tetragonal Pt6InGe [I-42m] was studied in HSE06 hybrid DFT, where its density of states within about 0.2 eV of the Fermi energy equals 0.377 states/eV per atom.
Within r2SCAN meta-GGA, cubic NbIrCu4 [F-43m] (remark: doubtful: the average over energy may be far from the value at the Fermi level itself, and can even change the other way) is found to have a density of states within about 0.2 eV of the Fermi energy of 0.198 states/eV per atom.
hexagonal Sr3ZnMg3Si2 [P-62m] was studied in DFT-LDA, where its density of states within about 0.2 eV of the Fermi energy equals 0.755 states/eV per atom.
Within rev-vdW-DF2, tetragonal LaAg3Si [I4mm] is found to have a density of states within about 0.2 eV of the Fermi energy of 0.592 states/eV per atom.
Within r2SCAN+SOC, hexagonal InBiO2 [P63/mmc] (-3.6% equibiaxial strain in (11-20), other strain components zero) is found to have a density of states within about 0.2 eV of the Fermi energy of 0.149 states/eV per atom, a ΔE vs. the undeformed cell of 44.51 meV atom⁻¹ and a mean biaxial stress (tension positive) of -12.90 GPa.
orthorhombic Cu3SeF2 [Immm] (in the Ag3SeF2 lattice) was studied in r2SCAN meta-GGA, where its density of states within about 0.2 eV of the Fermi energy equals 0.268 states/eV per atom.
Within GGA-PBEsol, WSn [P6/mmm] (on the lattice of VSn) is found to have a density of states within about 0.2 eV of the Fermi energy of 0.505 states/eV per atom, a Drude plasma energy ħω_p averaged over directions of 5.260 eV, an intraband plasma energy for polarisation parallel to the basal plane of 4.705 eV, a Drude plasma energy ħω_p along the c axis of 6.223 eV, a product of resistivity and electron mean free path, averaged over directions of 11.57 10⁻¹⁶ Ω m² and a basal-plane ρλ of 13.65 10⁻¹⁶ Ω m².
Zr2PdNiZn2In2 [P-4m2] was studied in r2SCAN+rVV10, where its density of states within about 0.2 eV of the Fermi energy equals 0.352 states/eV per atom.
Ru3Zn [P-6m2] was studied in r2SCAN+SOC, where its density of states within about 0.2 eV of the Fermi energy equals 0.558 states/eV per atom and its average Fermi velocity equals 5.184 10⁵ m/s.
Within BLYP, tetragonal Ta7Pt [I4/mmm] (uniaxial strain ∥ [100]: -1.5%, transverse dimensions constant) is found to have a density of states within about 0.2 eV of the Fermi energy of 0.730 states/eV per atom, a ΔE vs. the undeformed cell of 3.619 meV atom⁻¹ and a uniaxial stress (tension positive) of -4.544 GPa.
FeSi-type PtAl was studied in MS-PBEl, where its density of states within about 0.2 eV of the Fermi energy equals 0.197 states/eV per atom.
cubic NiAl2 [Fm-3m] was studied in rSCAN, where its density of states within about 0.2 eV of the Fermi energy equals 0.412 states/eV per atom and its average Fermi velocity equals 9.340 10⁵ m/s.
Within N12, tetragonal TiZrIn [I4mm] (in the ScZrIn lattice) is found to have a density of states within about 0.2 eV of the Fermi energy of 0.941 states/eV per atom and an average Fermi velocity of 2.751 10⁵ m/s.
Within vdW-DF-cx, tetragonal VIr2Zn [P4/mmm] is found to have a density of states within about 0.2 eV of the Fermi energy of 0.755 states/eV per atom and an average Fermi velocity of 4.923 10⁵ m/s.
monoclinic Mo3Al2Si4 [C2] was studied in GGA-PBEsol, where its density of states within about 0.2 eV of the Fermi energy equals 0.503 states/eV per atom.
Within AM05, tetragonal Ca3Ag2Si [P4/mmm] is found to have a density of states within about 0.2 eV of the Fermi energy of 0.489 states/eV per atom.
orthorhombic dicobalt carbide [Pnnm] (-2.4% uniaxial strain parallel to [100]) was studied in GGA-PBEsol, where its density of states within about 0.2 eV of the Fermi energy equals 0.876 states/eV per atom, its ΔE vs. the undeformed cell equals 3.564 meV atom⁻¹ and its uniaxial stress (tension positive) equals -5.402 GPa.
TaRuZnNi [Pmmm] was studied in HSE06 hybrid DFT, where its density of states within about 0.2 eV of the Fermi energy equals 0.427 states/eV per atom and its average Fermi velocity equals 4.063 10⁵ m/s.
hexagonal TaAl [P-6m2] was studied in r2SCAN+D3(BJ)-ATM, where its density of states within about 0.2 eV of the Fermi energy equals 0.431 states/eV per atom, its average Fermi velocity equals 6.383 10⁵ m/s, its Drude plasma energy ħω_p averaged over directions equals 5.587 eV, its intraband plasma energy for polarisation parallel to the basal plane equals 6.406 eV, its Drude plasma energy ħω_p along the c axis equals 3.401 eV and its product of resistivity and electron mean free path, averaged over directions equals 11.29 10⁻¹⁶ Ω m².
Within BEEF-vdW, 3R-tantalum diselenide (under an applied pressure of 6 GPa) is found to have a density of states within about 0.2 eV of the Fermi energy of 0.788 states/eV per atom and an average Fermi velocity of 2.790 10⁵ m/s.
Within DFT-LDA, Cu [Fm-3m] is found to have a density of states within about 0.2 eV of the Fermi energy of 0.286 states/eV per atom and an average Fermi velocity of 11.21 10⁵ m/s.
trigonal Ti3S3Se2Te [P3m1] was studied in GFN1-xTB (tight binding) (remark: doubtful: it relaxed to a cell whose proportions differ from the given one's by over 8%), where its density of states within about 0.2 eV of the Fermi energy equals 1.119 states/eV per atom.
Within HSE06 hybrid DFT, rhombohedral Sc4Au3In [R-3m] (under an applied pressure of 4.5 GPa) is found to have a density of states within about 0.2 eV of the Fermi energy of 0.480 states/eV per atom.
tetragonal Sn4CGe3 [P-4m2] was studied in MS2, where its density of states within about 0.2 eV of the Fermi energy equals 0.127 states/eV per atom.
Within r2SCAN meta-GGA, monoclinic ordered TiTa0.5Nb0.5C2 [P2/m] is found to have a density of states within about 0.2 eV of the Fermi energy of 0.293 states/eV per atom.
Within HSEsol, hexagonal Sn2PbSi [P-6m2] is found to have a density of states within about 0.2 eV of the Fermi energy of 0.150 states/eV per atom.
Within rev-vdW-DF2, tetragonal dimolybdenum nitride [I41/amd] is found to have a density of states within about 0.2 eV of the Fermi energy of 0.700 states/eV per atom.
Mn3ZnC [Pm-3m] (+1.2% biaxial strain in the (110) plane) was studied in r2SCAN meta-GGA, where its density of states within about 0.2 eV of the Fermi energy equals 0.382 states/eV per atom, its DOS spin polarization near EF equals -12.49 %, its highest spin moment of any atom equals 3.259 μB, its ΔE vs. the undeformed cell equals 3.238 meV atom⁻¹ and its mean biaxial stress (tension positive) equals 3.223 GPa. Measurements on unstrained Mn3ZnC (cubic, Pm-3m) find an ordered moment of 1.6 μB (for Mn, ferromagnetic cubic phase, between 233 K and 380 K).
Within HSE12s, cubic RuCu2Al [F-43m] is found to have a density of states within about 0.2 eV of the Fermi energy of 0.228 states/eV per atom, an average Fermi velocity of 7.622 10⁵ m/s, a Hill shear modulus of 69.15 GPa, a modulus of elasticity (Hill average) of 183.2 GPa, a C11 of 218.6 GPa and a C12 of 151.6 GPa.
orthorhombic Pt2Au [Immm] was studied in rMS-RPBEl, where its density of states within about 0.2 eV of the Fermi energy equals 1.360 states/eV per atom and its average Fermi velocity equals 3.484 10⁵ m/s.
Within SCAN, Co2AlGe2 [P-3m1] (-1% biaxial strain in the (0001) plane) is found to have a density of states within about 0.2 eV of the Fermi energy of 0.361 states/eV per atom.
rhombohedral CaCu4P2 [R-3m] (under biaxial strain of +1% in the (0001) plane) was studied in MS-B86bl, where its density of states within about 0.2 eV of the Fermi energy equals 0.190 states/eV per atom.